With r2SCAN, we obtain for CaGe(PO4)2 in C2/c a mean coefficient of linear thermal expansion at 1000 K of 12.1 ppm/K.
Calculations on Ba5O15Ta4 in P-3m1 with r2SCAN yield a mean coefficient of linear thermal expansion at 100 K of 7.3 ppm/K, a mean coefficient of linear thermal expansion at 200 K of 9.7 ppm/K, a mean coefficient of linear thermal expansion at 300 K of 10.8 ppm/K, a mean coefficient of linear thermal expansion at 400 K of 11.3 ppm/K, a mean coefficient of linear thermal expansion at 500 K of 11.6 ppm/K and a mean coefficient of linear thermal expansion at 700 K of 11.9 ppm/K.
Calculations on η2-AlCu with r2SCAN yield a mean coefficient of linear thermal expansion at 1000 K of 14.2 ppm/K.
With r2SCAN, we obtain for CoFeMnSi in F-43m a mean coefficient of linear thermal expansion at 100 K of 3.7 ppm/K, a mean coefficient of linear thermal expansion at 200 K of 7.5 ppm/K, a mean coefficient of linear thermal expansion at 300 K of 8.9 ppm/K, a mean coefficient of linear thermal expansion at 400 K of 9.5 ppm/K, a mean coefficient of linear thermal expansion at 500 K of 9.8 ppm/K and a mean coefficient of linear thermal expansion at 700 K of 10.2 ppm/K.
With r2SCAN, we obtain for SrBiO3 in P21/c a mean coefficient of linear thermal expansion at 1000 K of 12.3 ppm/K.
With r²SCAN+rVV10, we obtain for diyttrium carbide electride a mean coefficient of linear thermal expansion at 1000 K of 8.0 ppm/K and a mean coefficient of linear thermal expansion at 1300 K of 8.1 ppm/K.
With r²SCAN+rVV10, we obtain for Cd2CuGaTe4 in I-42m a mean coefficient of linear thermal expansion at 1000 K of 8.0 ppm/K and a mean coefficient of linear thermal expansion at 1300 K of 8.1 ppm/K.
Calculations on CaGe2Rh2 in I4/mmm with r2SCAN yield a mean coefficient of linear thermal expansion at 100 K of 6.8 ppm/K, a mean coefficient of linear thermal expansion at 200 K of 9.7 ppm/K, a mean coefficient of linear thermal expansion at 300 K of 10.5 ppm/K, a mean coefficient of linear thermal expansion at 400 K of 10.8 ppm/K, a mean coefficient of linear thermal expansion at 500 K of 10.9 ppm/K and a mean coefficient of linear thermal expansion at 700 K of 11.1 ppm/K.
Calculations on scheelite-type lutetium orthovanadate in I41/a with r2SCAN yield a mean coefficient of linear thermal expansion at 100 K of 3.2 ppm/K, a mean coefficient of linear thermal expansion at 200 K of 5.6 ppm/K, a mean coefficient of linear thermal expansion at 300 K of 6.7 ppm/K, a mean coefficient of linear thermal expansion at 400 K of 7.3 ppm/K, a mean coefficient of linear thermal expansion at 500 K of 7.7 ppm/K and a mean coefficient of linear thermal expansion at 700 K of 8.0 ppm/K. Experimentally, LuVO4 (zircon, I41/amd) has a linear thermal expansion coefficient of 6.34 10⁻⁶/K (298 to 1273 K, average over axes, high-temperature XRD).
With r2SCAN, we obtain for YPd2Si2 in I4/mmm a mean coefficient of linear thermal expansion at 1000 K of 11.4 ppm/K.
With r2SCAN, we obtain for L12 Rh3Sc a mean coefficient of linear thermal expansion at 100 K of 6.5 ppm/K, a mean coefficient of linear thermal expansion at 200 K of 9.1 ppm/K, a mean coefficient of linear thermal expansion at 300 K of 9.8 ppm/K, a mean coefficient of linear thermal expansion at 400 K of 10.0 ppm/K, a mean coefficient of linear thermal expansion at 500 K of 10.2 ppm/K and a mean coefficient of linear thermal expansion at 700 K of 10.4 ppm/K.
With r²SCAN+rVV10, we obtain for wurtzite indium(III) arsenide a mean coefficient of linear thermal expansion at 1000 K of 5.5 ppm/K and a mean coefficient of linear thermal expansion at 1300 K of 5.5 ppm/K.
Calculations on GaNbO4 in C2/m with r2SCAN yield a mean coefficient of linear thermal expansion at 200 K of 2.8 ppm/K, a mean coefficient of linear thermal expansion at 300 K of 4.0 ppm/K, a mean coefficient of linear thermal expansion at 400 K of 4.6 ppm/K, a mean coefficient of linear thermal expansion at 500 K of 5.0 ppm/K, a mean coefficient of linear thermal expansion at 700 K of 5.4 ppm/K and a mean coefficient of linear thermal expansion at 1000 K of 5.6 ppm/K.
Calculations on Bi2OS2 in P4/nmm with r²SCAN+rVV10 yield a mean coefficient of linear thermal expansion at 1000 K of 15.8 ppm/K.
With r²SCAN+rVV10, we obtain for 3R-indium monoselenide a mean coefficient of linear thermal expansion at 100 K of 7.6 ppm/K, a mean coefficient of linear thermal expansion at 200 K of 9.6 ppm/K, a mean coefficient of linear thermal expansion at 300 K of 10.1 ppm/K, a mean coefficient of linear thermal expansion at 400 K of 10.3 ppm/K, a mean coefficient of linear thermal expansion at 500 K of 10.4 ppm/K and a mean coefficient of linear thermal expansion at 700 K of 10.4 ppm/K. Measurements on InSe (phase not stated) find a linear thermal expansion coefficient of 16 10⁻⁶/K (in the basal plane, 300 K).
Calculations on brookite (titania) with r2SCAN yield a mean coefficient of linear thermal expansion at 1000 K of 7.9 ppm/K and a mean coefficient of linear thermal expansion at 1300 K of 8.0 ppm/K.
With r²SCAN+rVV10, we obtain for ordered Hg0.5Cd0.5Te in P3m1 a mean coefficient of linear thermal expansion at 100 K of 1.5 ppm/K, a mean coefficient of linear thermal expansion at 200 K of 3.3 ppm/K, a mean coefficient of linear thermal expansion at 300 K of 3.7 ppm/K, a mean coefficient of linear thermal expansion at 400 K of 3.9 ppm/K, a mean coefficient of linear thermal expansion at 500 K of 3.9 ppm/K and a mean coefficient of linear thermal expansion at 700 K of 4.0 ppm/K.
Calculations on chalcopyrite magnesium silicon arsenide with r2SCAN yield a mean coefficient of linear thermal expansion at 1000 K of 6.1 ppm/K and a mean coefficient of linear thermal expansion at 1300 K of 6.1 ppm/K.
Calculations on CaRhIn in Pnma with r2SCAN yield a mean coefficient of linear thermal expansion at 100 K of 9.4 ppm/K, a mean coefficient of linear thermal expansion at 200 K of 12.0 ppm/K, a mean coefficient of linear thermal expansion at 300 K of 12.6 ppm/K, a mean coefficient of linear thermal expansion at 400 K of 12.9 ppm/K, a mean coefficient of linear thermal expansion at 500 K of 13.0 ppm/K and a mean coefficient of linear thermal expansion at 700 K of 13.1 ppm/K.
With r2SCAN, we obtain for BaGd2O4 in Pnma a mean coefficient of linear thermal expansion at 1000 K of 11.3 ppm/K.
With r2SCAN, we obtain for copper niobate in Pbcn a mean coefficient of linear thermal expansion at 1000 K of 7.7 ppm/K and a mean coefficient of linear thermal expansion at 1300 K of 7.7 ppm/K.
Calculations on high-pressure clinoenstatite (MgSiO3) in C2/c with r2SCAN yield a mean coefficient of linear thermal expansion at 1000 K of 12.2 ppm/K and a mean coefficient of linear thermal expansion at 1300 K of 12.4 ppm/K.
Calculations on L-FMg2N with r2SCAN yield a mean coefficient of linear thermal expansion at 1000 K of 13.5 ppm/K.
With r2SCAN, we obtain for O8SnSr6 in Fm-3m a mean coefficient of linear thermal expansion at 100 K of 5.1 ppm/K, a mean coefficient of linear thermal expansion at 200 K of 9.0 ppm/K, a mean coefficient of linear thermal expansion at 300 K of 10.4 ppm/K, a mean coefficient of linear thermal expansion at 400 K of 11.0 ppm/K, a mean coefficient of linear thermal expansion at 500 K of 11.3 ppm/K and a mean coefficient of linear thermal expansion at 700 K of 11.6 ppm/K.
Calculations on N8TaTi7 in Fm-3m with r2SCAN yield a mean coefficient of linear thermal expansion at 100 K of 2.9 ppm/K, a mean coefficient of linear thermal expansion at 200 K of 5.8 ppm/K, a mean coefficient of linear thermal expansion at 300 K of 7.4 ppm/K, a mean coefficient of linear thermal expansion at 400 K of 8.3 ppm/K, a mean coefficient of linear thermal expansion at 500 K of 8.7 ppm/K and a mean coefficient of linear thermal expansion at 700 K of 9.2 ppm/K.
With r2SCAN, we obtain for Ca5Ga3 in I4/mcm a mean coefficient of linear thermal expansion at 100 K of 14.2 ppm/K, a mean coefficient of linear thermal expansion at 200 K of 17.4 ppm/K, a mean coefficient of linear thermal expansion at 300 K of 18.1 ppm/K, a mean coefficient of linear thermal expansion at 400 K of 18.4 ppm/K, a mean coefficient of linear thermal expansion at 500 K of 18.5 ppm/K and a mean coefficient of linear thermal expansion at 700 K of 18.6 ppm/K.
With r²SCAN+rVV10, we obtain for epsilon-molybdic oxide a mean coefficient of linear thermal expansion at 100 K of 10.9 ppm/K, a mean coefficient of linear thermal expansion at 200 K of 14.8 ppm/K, a mean coefficient of linear thermal expansion at 300 K of 16.1 ppm/K and a mean coefficient of linear thermal expansion at 400 K of 16.6 ppm/K.
With r2SCAN, we obtain for ordered Sc0.125Ga0.875N in Cm a mean coefficient of linear thermal expansion at 200 K of 2.4 ppm/K, a mean coefficient of linear thermal expansion at 300 K of 3.9 ppm/K, a mean coefficient of linear thermal expansion at 400 K of 4.7 ppm/K, a mean coefficient of linear thermal expansion at 500 K of 5.2 ppm/K, a mean coefficient of linear thermal expansion at 700 K of 5.7 ppm/K and a mean coefficient of linear thermal expansion at 1000 K of 6.0 ppm/K.
With r2SCAN, we obtain for LaN5Si3 in P212121 a mean coefficient of linear thermal expansion at 1000 K of 6.0 ppm/K and a mean coefficient of linear thermal expansion at 1300 K of 6.1 ppm/K.
With r2SCAN, we obtain for Cr3NSn in P-4m2 a mean coefficient of linear thermal expansion at 1000 K of 12.7 ppm/K.
Calculations on MgZn3O4 in Cm with r2SCAN yield a mean coefficient of linear thermal expansion at 200 K of 2.5 ppm/K, a mean coefficient of linear thermal expansion at 300 K of 4.3 ppm/K, a mean coefficient of linear thermal expansion at 400 K of 5.3 ppm/K, a mean coefficient of linear thermal expansion at 500 K of 5.8 ppm/K, a mean coefficient of linear thermal expansion at 700 K of 6.3 ppm/K and a mean coefficient of linear thermal expansion at 1000 K of 6.6 ppm/K.
Calculations on Al2BLaRu2 in P4/mmm with r2SCAN yield a mean coefficient of linear thermal expansion at 1000 K of 8.4 ppm/K and a mean coefficient of linear thermal expansion at 1300 K of 8.5 ppm/K.